First-principles data

We ran MACE-MPA-0+D3(BJ) (machine-learned potential) on BaCl2 [P-62m] and found that its heat of formation is -2.82 eV per atom. As measured, BaCl2 (Pnma) has a formation enthalpy of -860.1 kJ/mol (298.15 K). We ran HSE06 on Cr3Si-type Mo3Sn (remark: doubtful: it includes the strain energy of another functional's geometry) and found that its heat of formation is 0.05 eV per atom. When PtAlSi [#129] is calculated with HSE06 (remark: doubtful: it includes the strain energy of another functional's geometry), the heat of formation is -0.81 eV per atom. We ran WC on InAlAsBi [Pmmn] (remark: doubtful: it includes the strain energy of another functional's geometry) and found that its heat of formation is -0.05 eV per atom.